Relaxed structures from a DFT study of NO adsorbed on Si-terminated CoSi2(111) precovered with 5.4 N per nm²

They can include metastable forms and reference structures, such as a clean host or a free molecule. Learned potentials proposed many of the starting structures, and made any amorphous part.

A slab (Co36N7OSi72), relaxed in rev-vdW-DF2 with the first 54 atoms held:
116
Lattice="11.3475 0 0 -5.6737 9.8272 0 0 0 25" pbc="T T F"
Si 0 2.184 6
Si 3.783 2.184 6
Si 7.565 2.184 6
Si -1.891 5.46 6
Si 1.891 5.46 6
Si 5.674 5.46 6
Si -3.782 8.735 6
Si 0 8.735 6
Si 3.783 8.735 6
Co 1.891 1.092 6.772
Co 5.674 1.092 6.772
Co 9.456 1.092 6.772
Co 0 4.368 6.772
Co 3.783 4.368 6.772
Co 7.565 4.368 6.772
Co -1.891 7.643 6.772
Co 1.891 7.643 6.772
Co 5.674 7.643 6.772
Si 0 0 7.544
Si 3.783 0 7.544
Si 7.565 0 7.544
Si -1.891 3.276 7.544
Si 1.891 3.276 7.544
Si 5.674 3.276 7.544
Si -3.783 6.552 7.544
Si 0 6.552 7.544
Si 3.783 6.552 7.544
Si 1.891 1.092 9.088
Si 5.674 1.092 9.088
Si 9.456 1.092 9.088
Si 0 4.368 9.088
Si 3.783 4.368 9.088
Si 7.565 4.368 9.088
Si -1.891 7.643 9.088
Si 1.891 7.643 9.088
Si 5.674 7.643 9.088
Co 0 0 9.861
Co 3.783 0 9.861
Co 7.565 0 9.861
Co -1.891 3.276 9.861
Co 1.891 3.276 9.861
Co 5.674 3.276 9.861
Co -3.783 6.552 9.861
Co 0 6.552 9.861
Co 3.783 6.552 9.861
Si 0 2.184 10.633
Si 3.783 2.184 10.633
Si 7.565 2.184 10.633
Si -1.891 5.46 10.633
Si 1.891 5.46 10.633
Si 5.674 5.46 10.633
Si -3.782 8.735 10.633
Si 0 8.735 10.633
Si 3.783 8.735 10.633
Si 0.031 0.007 12.147
Si 3.849 0.013 12.176
Si 7.586 0.007 12.173
Si 1.951 3.281 12.182
Si 5.7 3.256 12.227
Si 9.386 3.29 12.2
Si 3.836 6.497 12.187
Si 7.517 6.517 12.211
Si 0.019 6.552 12.164
Co -0.011 2.245 12.858
Co 1.928 5.46 12.924
Co 0.047 8.728 12.927
Co 3.817 8.7 12.865
Co -3.732 8.754 12.883
Co 3.799 2.153 13.031
Co -1.915 5.492 12.951
Co 7.552 2.124 13.177
Co 5.656 5.408 13.183
Si 9.537 1.044 13.636
Si 1.837 1.117 13.672
Si 0.003 4.436 13.657
Si 1.932 7.63 13.694
Si 5.721 7.639 13.714
Si -1.861 7.676 13.702
Si 5.625 1.051 13.849
Si 3.741 4.318 13.802
Si 7.592 4.351 13.823
Si -0.018 2.402 15.086
Si 3.811 8.675 15.082
Si -3.687 8.821 15.099
Si 1.914 5.52 15.227
Si -1.893 5.605 15.248
Si 0.095 8.668 15.172
Si 3.594 2.059 15.366
Si 7.973 2.07 15.417
Si 5.712 5.652 15.665
Co 9.96 0.874 15.904
Co 1.519 1.088 15.999
Co -0.028 4.506 15.982
Co 1.914 7.669 16.036
Co 5.834 8.007 15.969
Co 3.618 4.263 16.089
Co -1.836 7.911 16.099
Co 7.678 4.384 16.16
Co 5.102 0.64 16.317
Si 1.729 3.299 16.589
N 4.779 2.619 16.667
Si -0.031 6.609 16.672
Si -3.625 6.662 16.724
Si -1.698 3.264 16.828
N 7.048 1.193 16.956
N 4.447 5.727 16.971
Si 6.375 2.891 17.159
Si 8.378 0.06 17.283
Si -2.505 9.75 17.264
Si 4.101 7.349 17.447
Si -5.533 9.802 17.707
N 2.635 8.232 17.779
N 9.901 0.891 17.943
N 1.734 0.526 17.996
N 5.507 8.154 17.991
O 9.822 2.313 18.286

A slab (Co36N7OSi72), relaxed in rev-vdW-DF2 with the first 54 atoms held:
116
Lattice="11.3475 0 0 -5.6737 9.8272 0 0 0 25" pbc="T T F"
Si 0 2.184 6
Si 3.783 2.184 6
Si 7.565 2.184 6
Si -1.891 5.46 6
Si 1.891 5.46 6
Si 5.674 5.46 6
Si -3.782 8.735 6
Si 0 8.735 6
Si 3.783 8.735 6
Co 1.891 1.092 6.772
Co 5.674 1.092 6.772
Co 9.456 1.092 6.772
Co 0 4.368 6.772
Co 3.783 4.368 6.772
Co 7.565 4.368 6.772
Co -1.891 7.643 6.772
Co 1.891 7.643 6.772
Co 5.674 7.643 6.772
Si 0 0 7.544
Si 3.783 0 7.544
Si 7.565 0 7.544
Si -1.891 3.276 7.544
Si 1.891 3.276 7.544
Si 5.674 3.276 7.544
Si -3.783 6.552 7.544
Si 0 6.552 7.544
Si 3.783 6.552 7.544
Si 1.891 1.092 9.088
Si 5.674 1.092 9.088
Si 9.456 1.092 9.088
Si 0 4.368 9.088
Si 3.783 4.368 9.088
Si 7.565 4.368 9.088
Si -1.891 7.643 9.088
Si 1.891 7.643 9.088
Si 5.674 7.643 9.088
Co 0 0 9.861
Co 3.783 0 9.861
Co 7.565 0 9.861
Co -1.891 3.276 9.861
Co 1.891 3.276 9.861
Co 5.674 3.276 9.861
Co -3.783 6.552 9.861
Co 0 6.552 9.861
Co 3.783 6.552 9.861
Si 0 2.184 10.633
Si 3.783 2.184 10.633
Si 7.565 2.184 10.633
Si -1.891 5.46 10.633
Si 1.891 5.46 10.633
Si 5.674 5.46 10.633
Si -3.782 8.735 10.633
Si 0 8.735 10.633
Si 3.783 8.735 10.633
Si 3.816 0.009 12.188
Si 5.704 3.243 12.19
Si -1.878 3.259 12.172
Si 1.904 3.262 12.203
Si 3.786 6.517 12.17
Si -3.768 6.558 12.177
Si 0.06 6.58 12.188
Si 1.908 9.801 12.156
Si 5.683 9.797 12.164
Co 0.002 2.137 12.944
Co -1.831 5.486 12.89
Co 3.784 8.702 12.916
Co -3.761 8.759 12.944
Co 7.592 2.119 12.997
Co 3.808 2.174 12.98
Co 1.903 5.447 13.005
Co 5.674 5.44 12.957
Co 0.041 8.764 12.967
Si 7.608 4.377 13.604
Si 0.009 4.321 13.733
Si 3.798 4.353 13.738
Si 5.709 7.619 13.685
Si -1.864 7.692 13.702
Si 1.907 1.113 13.765
Si 5.671 1.106 13.794
Si 9.478 1.072 13.766
Si 1.879 7.617 13.815
Si -1.833 5.595 15.118
Si 3.792 8.667 15.105
Si -3.795 8.802 15.239
Si -0.069 2.153 15.261
Si 3.795 2.214 15.323
Si 7.577 2.237 15.251
Si 5.778 5.447 15.259
Si 1.727 5.458 15.339
Si 0.036 8.781 15.271
Co 7.775 4.377 15.861
Co 3.774 4.459 16.044
Co 5.781 7.581 15.964
Co -1.849 7.724 16.022
Co 1.811 1.122 16.11
Co -0.18 4.234 16.067
Co 5.703 1.137 16.154
Co 1.788 7.604 16.165
Co 9.379 2.324 16.585
Si 1.943 3.303 16.642
Si 3.742 0.083 16.689
N 7.59 1.121 16.695
N 4.499 6.112 16.655
Si -3.663 6.571 16.748
Si 5.822 3.448 16.824
Si -0.12 6.496 16.885
Si 3.006 9.711 17.149
Si 0.249 0.046 17.352
N 10.069 0.811 17.557
Si -1.994 4.164 17.738
Si 4.256 7.417 17.731
N 7.72 5.005 17.776
N -0.623 5.165 17.864
N 2.74 8.171 17.884
N 5.768 8.224 17.911
O 6.541 4.246 18.239

A slab (Co36N7OSi72), relaxed in rev-vdW-DF2 with the first 54 atoms held:
116
Lattice="11.3475 0 0 -5.6737 9.8272 0 0 0 25" pbc="T T F"
Si 0 2.184 6
Si 3.783 2.184 6
Si 7.565 2.184 6
Si -1.891 5.46 6
Si 1.891 5.46 6
Si 5.674 5.46 6
Si -3.782 8.735 6
Si 0 8.735 6
Si 3.783 8.735 6
Co 1.891 1.092 6.772
Co 5.674 1.092 6.772
Co 9.456 1.092 6.772
Co 0 4.368 6.772
Co 3.783 4.368 6.772
Co 7.565 4.368 6.772
Co -1.891 7.643 6.772
Co 1.891 7.643 6.772
Co 5.674 7.643 6.772
Si 0 0 7.544
Si 3.783 0 7.544
Si 7.565 0 7.544
Si -1.891 3.276 7.544
Si 1.891 3.276 7.544
Si 5.674 3.276 7.544
Si -3.783 6.552 7.544
Si 0 6.552 7.544
Si 3.783 6.552 7.544
Si 1.891 1.092 9.088
Si 5.674 1.092 9.088
Si 9.456 1.092 9.088
Si 0 4.368 9.088
Si 3.783 4.368 9.088
Si 7.565 4.368 9.088
Si -1.891 7.643 9.088
Si 1.891 7.643 9.088
Si 5.674 7.643 9.088
Co 0 0 9.861
Co 3.783 0 9.861
Co 7.565 0 9.861
Co -1.891 3.276 9.861
Co 1.891 3.276 9.861
Co 5.674 3.276 9.861
Co -3.783 6.552 9.861
Co 0 6.552 9.861
Co 3.783 6.552 9.861
Si 0 2.184 10.633
Si 3.783 2.184 10.633
Si 7.565 2.184 10.633
Si -1.891 5.46 10.633
Si 1.891 5.46 10.633
Si 5.674 5.46 10.633
Si -3.782 8.735 10.633
Si 0 8.735 10.633
Si 3.783 8.735 10.633
Si 5.671 9.803 12.123
Si 7.552 0.053 12.157
Si 1.9 3.266 12.189
Si 5.726 3.271 12.208
Si 9.44 3.289 12.191
Si 0.04 6.537 12.185
Si 3.775 6.48 12.174
Si 7.555 6.491 12.187
Si -1.841 9.812 12.163
Co 3.731 8.704 12.837
Co 3.844 2.161 12.94
Co -3.762 8.699 12.905
Co 0.055 8.752 12.941
Co -0.042 2.139 12.955
Co 1.891 5.434 13.007
Co -1.878 5.47 12.974
Co 7.579 2.2 13.13
Co 5.655 5.415 13.097
Si 1.919 1.105 13.525
Si 5.633 7.626 13.518
Si 9.445 1.051 13.699
Si -1.784 7.646 13.708
Si 5.681 1.096 13.828
Si 0 4.322 13.775
Si 3.756 4.303 13.764
Si 7.586 4.421 13.84
Si 1.903 7.601 13.777
Si 3.791 8.755 15.047
Si -3.403 8.736 15.11
Si 0.143 8.753 15.211
Si 3.751 2.113 15.259
Si -0.188 2.177 15.307
Si 1.773 5.479 15.348
Si -1.836 5.592 15.258
Si 7.626 2.267 15.405
Si 5.841 5.744 15.441
Co 5.903 8.162 15.639
Co 1.682 0.945 15.723
Co -0.073 4.276 16.092
Co 3.666 4.28 16.062
Co 1.917 7.667 16.113
Co 5.675 1.067 16.237
Co 7.673 4.518 16.25
Co -1.704 7.826 16.151
Si 1.863 3.068 16.668
Si 5.683 3.32 16.7
N 4.601 5.741 16.748
N 7.67 1.117 16.82
Co 9.406 2.365 16.786
Si 3.626 0.157 16.877
Si 0.012 6.528 16.937
Si -3.776 6.952 16.895
Si 3.146 9.725 17.227
Si 4.465 7.35 17.265
Si -5.307 9.819 17.333
N 2.014 0.751 17.702
N 10.224 0.772 17.709
Si -1.859 4.352 17.688
N 6.115 8.007 17.686
N 3.024 8.103 17.804
N -0.383 5.183 17.943
O 2.007 2.153 18.153

A slab (Co36N6Si72), relaxed in rev-vdW-DF2 with the first 54 atoms held:
114
Lattice="11.3475 0 0 -5.6737 9.8272 0 0 0 25" pbc="T T F"
Si 0 2.184 6
Si 3.783 2.184 6
Si 7.565 2.184 6
Si -1.891 5.46 6
Si 1.891 5.46 6
Si 5.674 5.46 6
Si -3.782 8.735 6
Si 0 8.735 6
Si 3.783 8.735 6
Co 1.891 1.092 6.772
Co 5.674 1.092 6.772
Co 9.456 1.092 6.772
Co 0 4.368 6.772
Co 3.783 4.368 6.772
Co 7.565 4.368 6.772
Co -1.891 7.643 6.772
Co 1.891 7.643 6.772
Co 5.674 7.643 6.772
Si 0 0 7.544
Si 3.783 0 7.544
Si 7.565 0 7.544
Si -1.891 3.276 7.544
Si 1.891 3.276 7.544
Si 5.674 3.276 7.544
Si -3.783 6.552 7.544
Si 0 6.552 7.544
Si 3.783 6.552 7.544
Si 1.891 1.092 9.088
Si 5.674 1.092 9.088
Si 9.456 1.092 9.088
Si 0 4.368 9.088
Si 3.783 4.368 9.088
Si 7.565 4.368 9.088
Si -1.891 7.643 9.088
Si 1.891 7.643 9.088
Si 5.674 7.643 9.088
Co 0 0 9.861
Co 3.783 0 9.861
Co 7.565 0 9.861
Co -1.891 3.276 9.861
Co 1.891 3.276 9.861
Co 5.674 3.276 9.861
Co -3.783 6.552 9.861
Co 0 6.552 9.861
Co 3.783 6.552 9.861
Si 0 2.184 10.633
Si 3.783 2.184 10.633
Si 7.565 2.184 10.633
Si -1.891 5.46 10.633
Si 1.891 5.46 10.633
Si 5.674 5.46 10.633
Si -3.782 8.735 10.633
Si 0 8.735 10.633
Si 3.783 8.735 10.633
Si 0.021 0.026 12.152
Si 3.784 0.004 12.191
Si 5.699 3.223 12.192
Si 1.934 3.299 12.175
Si 9.401 3.281 12.186
Si 7.546 6.539 12.181
Si 0.031 6.552 12.171
Si 3.835 6.551 12.167
Si 1.911 9.814 12.165
Co -0.005 2.251 12.874
Co -1.902 5.49 12.944
Co 0.02 8.726 12.925
Co 3.831 8.749 12.926
Co 3.783 2.187 13.019
Co 5.683 5.399 12.984
Co 1.957 5.485 12.954
Co -3.81 8.722 12.951
Co 7.55 2.103 13.109
Si 1.834 1.091 13.667
Si 9.556 1.085 13.71
Si 7.593 4.346 13.741
Si 0.02 4.445 13.653
Si -1.907 7.676 13.717
Si 1.938 7.674 13.718
Si 5.614 1.053 13.797
Si 3.787 4.361 13.789
Si 5.665 7.571 13.759
Si 0.042 2.404 15.107
Si -1.875 5.559 15.245
Si 1.941 5.571 15.24
Si -3.931 8.711 15.218
Si 0.032 8.677 15.174
Si 3.846 8.803 15.157
Si 7.907 2.131 15.324
Si 3.563 2.178 15.28
Si 5.774 5.379 15.28
Co 1.646 1.16 15.972
Co 0.027 4.524 15.975
Co 1.892 7.75 16.035
Co 9.898 1.074 16.116
Co 7.669 4.343 16.102
Co 5.623 7.468 16.123
Co -1.909 7.856 16.083
Co 4.936 0.643 16.231
Co 3.799 4.444 16.201
N 4.67 2.708 16.596
Si 1.792 3.388 16.64
Si -1.724 3.32 16.731
Si -3.667 6.557 16.683
Si -0.041 6.63 16.672
N 6.792 1.196 16.757
N 4.162 6.086 16.862
Si 6.289 2.924 17.024
Si 8.153 0.124 17.075
Si -2.526 9.622 17.339
Si -5.608 9.767 17.453
Si 3.798 7.556 17.677
N 1.665 0.39 17.904
N 2.351 8.441 17.899
N 5.309 8.219 18.035
